Cd2Al2Te5 [P-3m1] | MACE-MPA-0+D3(BJ) (machine-learned potential) | lowest optical phonon at the zone centre (negative if imaginary) 16.70 cm⁻¹
Rh₅CoAl₆ [Cmmm] | SevenNet-l3i5 (machine-learned potential) | lowest optical phonon at the zone centre (negative if imaginary) 93.49 cm⁻¹
Ba₃GaAlSn₂ [Imm2] | PET-MAD-S 1.6 (machine-learned potential) | lowest optical phonon at the zone centre (negative if imaginary) 43.91 cm⁻¹
Ca₃CdO₄ [R-3m] | SevenNet-0 (machine-learned potential) | lowest optical phonon at the zone centre (negative if imaginary) 49.21 cm⁻¹